Simulation summary

crystal & symmetry & case & theory & remark & result \\
\hline
InGaZnO$_4$ (amorphous, low density, 5.24 g/cm³) & - & O atom (bonded to 2 Ga and 1 Zn; 2.50 Å from the defect) at an O vacancy holding one H (charge -1; as H on metal; the missing O was bonded to 1 In, 2 Ga and 1 Zn; nearest metals Zn at 1.6 Å, In at 2.0 Å, Ga at 2.3 Å, In at 3.2 Å and Ga at 3.4 Å) & HSE06 on r²SCAN geometries & such values missed their lab check; a learned potential made the glass; it may ionize in a larger cell; metals trap two of the electrons, and in HSE06 such forms are almost never as stable as charge +1 & quadrupole coupling C_Q of ¹⁷O 6.15 MHz \\
unsupported (011) nanosheet comprising 8 cationic layers of m-HfO$_2$ (P21/c) & - & O → 2 F substitution, 1 per 37 Å² on each side & r²SCAN+rVV10 & not checked against measurements & mean cation Bader charge in cation layer 1 (counted from the surface, mean of both faces) 2.66 e; mean cation Bader charge in cation layer 2 (counted from the surface, mean of both faces) 2.66 e; mean cation Bader charge in cation layer 3 (counted from the surface, mean of both faces) 2.65 e; mean cation Bader charge in cation layer 4 (counted from the surface, mean of both faces) 2.65 e \\
beta-Si$_3$N$_4$ & P6$_3$/m & point defect Rh$_{\mathrm{i}}$, lowest-energy configuration for each charge state & hybrid DFT (HSE06) & not checked against measurements & relaxation volume (charge -1, Fermi level at the valence band top) 2.5 Å³; relaxation volume (charge -1, Fermi level at the conduction band bottom) 0.3 Å³; slope of the formation energy with tensile biaxial strain in the (001) plane (charge -1, Fermi level at the valence band top) 53 meV/%; slope of the formation energy with tensile strain under uniaxial stress along [100] (charge -1, Fermi level at the valence band top, minimum over orientations) 2 meV/%; slope of the formation energy with tensile strain under uniaxial stress along [100] (charge -1, Fermi level at the valence band top, maximum over orientations) 26 meV/% \\
clean Ru(0001) & - & O atom (bonded to C, and to Ru of the surface; one of 2 alike) of intact adsorbed CoCp(CO)2, surface concentration Γ = 0.99 nm⁻² & r²SCAN ΔSCF on r²SCAN+rVV10 geometries & not checked against measurements; at best metastable, as a reacted form is lower & core-level O 1s binding-energy shift (relative to O bonded to C in gaseous CoCp(CO)2, after adding the adsorbate-free surface's work function) -3.24 eV; initial-state part of the O 1s shift (relative to O bonded to C in gaseous CoCp(CO)2, after adding the adsorbate-free surface's work function) 0.02 eV; final-state (screening) part of the O 1s shift (relative to O bonded to C in gaseous CoCp(CO)2, after adding the adsorbate-free surface's work function) -3.26 eV \\
dried amorphous SiO2, with strained, exposed Si and 1.4 free OH per nm² & - & C atom (bonded to 2 H, C and P) of intact adsorbed BuPO3H2, coverage 0.69 per nm² & r²SCAN on r²SCAN+rVV10 geometries & one small patch, and a learned potential made the glass; the surface is metastable, as it has a lower form; at best metastable, as a reacted form is lower & Bader charge of C (ground state) -0.67 e; Bader charge of C (with the core hole, counting its charge) -1.40 e; adsorbate's gain of Bader electrons with the core hole (which overstates the charge transfer) 0.09 \\
amorphous In-Ga-Zn oxide (In:Ga:Zn = 2:1:1) & - & In atom (bonded to 5 O; 3.13 Å from the defect) at interstitial H (charge +1; as a hydroxyl; nearest metals In at 2.5 Å, Ga at 2.7 Å, In at 2.7 Å, In at 2.8 Å and In at 3.1 Å) & DFT (r2SCAN) & not checked against measurements; a learned potential made the glass; without the cell's charged background, about 0.2 eV higher per unit of positive charge; with the core hole its sign may differ & initial-state In 1s binding-energy shift (relative to its element's mean in the defect-free film) 0.22 eV; initial-state In 1s binding-energy shift (relative to the same atom without the defect) 0.12 eV \\
clean α-Al$_2$O$_3$(0001) surface & - & surface Al atom (bonded to 3 O, and to Cl of the adsorbate; 0.2 Å above the adsorbate-free surface's top heavy atom; one of 3 alike) beside reacted SiHCl3 (split into Cl2HSi (on Al and O) and Cl (on Al)), surface concentration Γ = 0.73 nm⁻² & PBEsol ΔSCF on r²SCAN+rVV10 geometries & its lab check passed, but had no case like this; its calibration, in a metal, may not carry over; other products may be lower & core-level Al 2p3/2 binding energy (from the vacuum level of the adsorbate-free surface, calibrated to one measured line) 78.81 eV \\
amorphous In-Ga-Zn-O (In:Ga:Zn = 4:1:1) & - & In atom (bonded to 5 O at 2.07 to 2.17 Å), non-defective cell, melt-quench realization 4 & HSE06 on r²SCAN geometries & such values missed their lab check, which had only other elements; a learned potential made the glass & quadrupole coupling C_Q of ¹¹⁵In -213 MHz \\
gas-phase dissociation W(C2Me2)(CO)4 → W(C2Me2)(CO)3 + CO & - & C2Me2: 2-butyne & B2GP-PLYP-D3(BJ)//ωB97X-D3(BJ) & not checked against measurements & bond dissociation energy at 0 K 1.99 eV \\
amorphous In-Ga-Zn-O (In:Ga:Zn = 5:1:3) & - & In atom (bonded to 6 O; to 5 O without the defect; 3.40 Å from the defect) at interstitial H (charge -1; as H on metal; nearest metals In at 1.8 Å, Ga at 2.0 Å, Ga at 2.6 Å, Zn at 2.8 Å and In at 3.4 Å) & LAK on r²SCAN geometries & such values missed their lab check, which had only other elements; a learned potential made the glass; usually not the lowest form at this charge & quadrupole coupling C_Q of ¹¹⁵In 246 MHz \\
gaseous RhCp(NMe3) & - & name: (cyclopentadienyl)(trimethylamine)rhodium & PBE0-D3(BJ)//ωB97X-D3(BJ) & not checked against measurements & vertical ionization energy 5.75 eV; adiabatic ionization energy 5.44 eV \\
β-Ga2O3 & C2/m & interstitial Zn & hybrid DFT (HSE06) & a further charge may be stable; a lower state may be missing; this method missed its lab check & highest stable charge 2 e; lowest stable charge 0.00 e \\
CH2 adsorbed on Si(100)-(2×1), with one OH and one H on each dimer, and every OH on the same side of the row & - & coverage 0.85 per nm², intact & RPBE-D3//r²SCAN+rVV10 & not checked against measurements; at best metastable, as a reacted form is lower in r2SCAN+rVV10; a bond of the surface opens & adsorption energy (negative if bound) -1.85 eV \\
amorphous In-Ga-O with In:Ga = 1:5 & - & O atom (of a hydroxyl; neighbours Ga at 1.83 Å (which has 4 O), Ga at 2.07 Å (5 O); H at 0.983 Å; 0.98 Å from the defect) at interstitial H (charge +1; as a hydroxyl; nearest metals Ga at 2.3 Å, Ga at 2.6 Å, Ga at 2.6 Å, Ga at 2.7 Å and Ga at 2.9 Å) & DFT (r2SCAN) & not checked against measurements; a learned potential made the glass; without the cell's charged background, about 0.2 eV higher per unit of positive charge; with the core hole its sign may differ & initial-state O 1s binding-energy shift (relative to its element's mean in the defect-free film) 0.38 eV; initial-state O 1s binding-energy shift (relative to the same atom without the defect) 1.08 eV \\
gaseous CoO & - & 10 Pa in 100 Pa N$_2$ & unimolecular rate theory on PBE0-D3(BJ) & the same calculation in ωB97M-V missed its lab check on main-group rates & log10 of an upper bound on the total one-step unimolecular decomposition rate in s⁻¹ (100 °C) -42.8; log10 of an upper bound on the total one-step unimolecular decomposition rate in s⁻¹ (200 °C) -32.4; log10 of an upper bound on the total one-step unimolecular decomposition rate in s⁻¹ (300 °C) -25.5; log10 of an upper bound on the total one-step unimolecular decomposition rate in s⁻¹ (400 °C) -20.8 \\
vacancy-compensated La-doped Pca2₁ ZrO$_2$, La on 12.5% of cation sites and vacancies on 3.12% of O sites & - & biaxially strained (0%) (001) film, one Zr$_{28}$La$_4$O$_{62}$ special quasi-random supercell, monodomain state, direction 1 the long axis and direction 3 the polar axis, with P measured from fluorite & r²SCAN+rVV10 & not checked against measurements; the polar phase is strongly distorted & piezoelectric constant e33 -0.36 C/m²; piezoelectric constant e31 -0.15 C/m²; piezoelectric constant e32 -0.70 C/m²; piezoelectric constant e15 0.17 C/m²; piezoelectric constant e24 0.76 C/m² \\